crystal & space group & method & remark & energy of mixing from Li3BiO4 and Na3BiO4 in the I4/mmm structure [meV/atom] \\
\hline
Na5LiBi2O8 & Cmmm & DFT-r2SCAN & doubtful: the cell and its end members may not have kept one structure & 5.406 \\
BiLi$_2$NaO$_4$ & No. 69 & RPA@r²SCAN & - & 13.02 \\